Q: What does r2SCAN-D4//ωB97X-D3(BJ) give for dissociative electron capture by gaseous C<sub>2</sub>F<sub>5</sub>COF to form the C<sub>2</sub>F<sub>5</sub>⁻ anion and neutral FCO (parent molecule: pentafluoropropionyl fluoride) (remark: not checked against measurements)?
A: The thermochemical onset at 0 K is 1.79 eV.

Task: estimate the r2SCAN-D4//ωB97X-D3(BJ) result for the gas-phase ion-pair formation e⁻ + Ti(allyl)Cl3 → TiCl3⁻ + allyl⁺ + e⁻ (remark: not checked against measurements).
Answer: thermochemical onset at 0 K 8.31 eV

Q: What does PBE0-D3(BJ)//ωB97X-D3(BJ) give for the gas-phase dissociative electron attachment e⁻ + YMe2(OH) → YMe(OH) + CH3⁻ (remark: not checked against measurements)?
A: The thermochemical onset at 0 K is 2.71 eV.

Q: What does CCSD(T)//ωB97X-D3(BJ) give for the gas-phase dissociative ionization e⁻ + ScMe3 → ScMe2⁺ + CH3 + 2 e⁻ (remark: not checked against measurements)?
A: The thermochemical onset at 0 K is 9.11 eV.

Task: estimate the B2GP-PLYP-D3(BJ)//ωB97X-D3(BJ) result for the gas-phase dissociative electron attachment e⁻ + LaH(OMe)2 → LaH(OMe)⁻ + OCH3 (remark: not checked against measurements).
Answer: thermochemical onset at 0 K 4.13 eV

Q: What does ωB97M-V//ωB97X-D3(BJ) give for the gas-phase dissociative ionization e⁻ + In(tBu)3 → In(tBu)2 + tBu⁺ + 2 e⁻ (remark: not checked against measurements)?
A: The thermochemical onset at 0 K is 8.73 eV.

Task: estimate the r2SCAN-D4//ωB97X-D3(BJ) result for the gas-phase dissociative electron attachment e⁻ + InMe(iBu) → InMe⁻ + iBu (remark: not checked against measurements).
Answer: thermochemical onset at 0 K 0.62 eV

Q: What does PBE0-D3(BJ)//ωB97X-D3(BJ) give for CHF<sub>2</sub>CHF⁺ formation from gas-phase CH<sub>2</sub>FCHF<sub>2</sub> (e⁻ + CH<sub>2</sub>FCHF<sub>2</sub> → CHF<sub>2</sub>CHF⁺ + H + 2e⁻) (parent molecule: 1,1,2-trifluoroethane)?
A: The thermochemical onset at 0 K is 13.44 eV.

Task: estimate the r2SCAN-D4//ωB97X-D3(BJ) result for the gas-phase ion-pair formation e⁻ + MnCl(CO)2 → MnCl(CO)⁻ + CO⁺ + e⁻ (remark: not checked against measurements).
Answer: thermochemical onset at 0 K 13.23 eV

Task: estimate the r2SCAN-D4//ωB97X-D3(BJ) result for the gas-phase reaction e + Sn(NH<sub>2</sub>)<sub>4</sub> → NH<sub>2</sub>⁺ + Sn(NH<sub>2</sub>)<sub>3</sub> + 2e (remark: not checked against measurements).
Answer: thermochemical onset at 0 K 13.87 eV

Q: What does r2SCAN-D4//ωB97X-D3(BJ) give for dissociative electron attachment to gas-phase MoHF yielding MoH⁻ + F (remark: not checked against measurements; a ground state's spin is unsure)?
A: The thermochemical onset at 0 K is 4.69 eV.

Q: What does PBE0-D3(BJ)//ωB97X-D3(BJ) give for the gas-phase dissociative ionization e⁻ + Cu(nacnac)(PH3) → Cu(nacnac)⁺ + PH3 + 2 e⁻ (nacnac: N,N'-dimethyl-2,4-pentanediiminato) (remark: not checked against measurements)?
A: The thermochemical onset at 0 K is 7.77 eV.

Task: estimate the PBE0-D3(BJ)//ωB97X-D3(BJ) result for the gas-phase dissociative ionization e⁻ + InMe(NMe2)2 → InMe(NMe2)⁺ + NMe2 + 2 e⁻ (remark: not checked against measurements).
Answer: thermochemical onset at 0 K 8.42 eV

Task: estimate the CCSD(T)//ωB97X-D3(BJ) result for the gas-phase dissociative electron attachment e⁻ + AlMe2(NHMe) → AlMe(NHMe)⁻ + CH3 (remark: not checked against measurements).
Answer: thermochemical onset at 0 K 2.53 eV

Q: What does CCSD(T)//ωB97X-D3(BJ) give for the gas-phase dissociative electron attachment e⁻ + B2Br4 → BBr2BBr⁻ + Br (parent molecule: diboron tetrabromide) (remark: not checked against measurements; a ground state's spin is unsure)?
A: The thermochemical onset at 0 K is 2.04 eV.

Task: estimate the r2SCAN-D4//ωB97X-D3(BJ) result for the gas-phase ion-pair formation e⁻ + Mg(NMe2) → Mg⁺ + NMe2⁻ + e⁻ (remark: not checked against measurements).
Answer: thermochemical onset at 0 K 8.31 eV

Q: What does r2SCAN-D4//ωB97X-D3(BJ) give for the gas-phase dissociative electron attachment e⁻ + MgCl(NEt2) → Mg(NEt2)⁻ + Cl (remark: not checked against measurements)?
A: The thermochemical onset at 0 K is 3.92 eV.

Q: What does B2GP-PLYP-D3(BJ)//ωB97X-D3(BJ) give for the gas-phase dissociative electron attachment e⁻ + MoO2Cl2(SMe2) → MoO2Cl(SMe2)⁻ + Cl (remark: not checked against measurements)?
A: The thermochemical onset at 0 K is 2.08 eV.

Q: What does B2GP-PLYP-D3(BJ)//ωB97X-D3(BJ) give for the gas-phase dissociative electron attachment e⁻ + Mo(cod)(CO)2 → Mo(CO)2⁻ + cod (cod: 1,5-cyclooctadiene) (remark: not checked against measurements)?
A: The thermochemical onset at 0 K is 1.95 eV.

Task: estimate the PBE0-D3(BJ)//ωB97X-D3(BJ) result for the gas-phase dissociative electron attachment e⁻ + BCl(OMe) → BCl⁻ + OCH3 (remark: not checked against measurements).
Answer: thermochemical onset at 0 K 4.15 eV

Task: estimate the CCSD(T)//ωB97X-D3(BJ) result for the gas-phase ion-pair formation e⁻ + SiMe2I2 → SiMe2I⁺ + I⁻ + e⁻ (remark: not checked against measurements).
Answer: thermochemical onset at 0 K 6.94 eV

Task: estimate the r2SCAN-D4//ωB97X-D3(BJ) result for the gas-phase dissociative ionization e⁻ + Ge(OMe)3 → Ge(OMe)2 + OCH3⁺ (rearranged) + 2 e⁻ (remark: not checked against measurements).
Answer: thermochemical onset at 0 K 8.95 eV

Task: estimate the ωB97M-V//ωB97X-D3(BJ) result for the gas-phase ion-pair formation e⁻ + InMe(NiPr2) → In(NiPr2)⁺ + CH3⁻ + e⁻ (remark: not checked against measurements).
Answer: thermochemical onset at 0 K 7.38 eV

Q: What does PBE0-D3(BJ)//ωB97X-D3(BJ) give for dissociative electron capture by gaseous CHF<sub>2</sub>OCH<sub>3</sub> to form the CHF<sub>2</sub>O⁻ anion and neutral CH<sub>3</sub> (parent molecule: difluoromethyl methyl ether) (remark: not checked against measurements)?
A: The thermochemical onset at 0 K is 0.19 eV.

Q: What does ωB97M-V//ωB97X-D3(BJ) give for the gas-phase ion-pair formation e⁻ + Hf(MeCp)2Me(OMe) → Hf(MeCp)2Me⁺ + OCH3⁻ + e⁻ (remark: not checked against measurements)?
A: The thermochemical onset at 0 K is 8.57 eV.

Task: estimate the B2GP-PLYP-D3(BJ)//ωB97X-D3(BJ) result for the gas-phase EI fragmentation TiCl<sub>3</sub>(NSi<sub>2</sub>H<sub>6</sub>) + e⁻ → [NSi<sub>2</sub>H<sub>6</sub>]⁺ (rearrangement ion) + TiCl<sub>3</sub> + 2e⁻ (remark: not checked against measurements).
Answer: thermochemical onset at 0 K 9.81 eV

Q: What does B2GP-PLYP-D3(BJ)//ωB97X-D3(BJ) give for the gas-phase dissociative ionization e⁻ + n-C5H12 → CH3CH2CH2CH2CH2⁺ (rearranged) + H + 2 e⁻ (parent molecule: pentane) (remark: this method's mean absolute error is over its lab check's limit)?
A: The thermochemical onset at 0 K is 11.12 eV.

Q: What does B2GP-PLYP-D3(BJ)//ωB97X-D3(BJ) give for the gas-phase dissociative ionization e⁻ + Ge(OH)(dmamp) → Ge(OH)⁺ + dmamp + 2 e⁻ (dmamp: 1-dimethylamino-2-methyl-2-propoxo) (remark: not checked against measurements)?
A: The thermochemical onset at 0 K is 11.53 eV.

Q: What does CCSD(T)//ωB97X-D3(BJ) give for the gas-phase dissociative electron attachment e⁻ + Ti(OtBu) → Ti + OtBu⁻ (remark: not checked against measurements; a ground state's spin is unsure; spin-contaminated)?
A: The thermochemical onset at 0 K is 2.34 eV.

Task: estimate the CCSD(T)//ωB97X-D3(BJ) result for the gas-phase EI fragmentation pathway BCl<sub>2</sub>(OH) + e⁻ → [BCl<sub>2</sub>]⁺ + OH + 2e⁻ (remark: not checked against measurements).
Answer: thermochemical onset at 0 K 13.64 eV

Q: What does ωB97M-V//ωB97X-D3(BJ) give for the gas-phase dissociative electron attachment e⁻ + SiCl2(OMe2) → SiCl(OMe2)⁻ (as loosely held pieces) + Cl (remark: not checked against measurements)?
A: The thermochemical onset at 0 K is 3.86 eV.

Task: estimate the B2GP-PLYP-D3(BJ)//ωB97X-D3(BJ) result for the gas-phase dissociative electron attachment e⁻ + Ta(CH2Ph)Cl4 → Ta(CH2Ph)Cl3 + Cl⁻ (remark: not checked against measurements).
Answer: thermochemical onset at 0 K 0.39 eV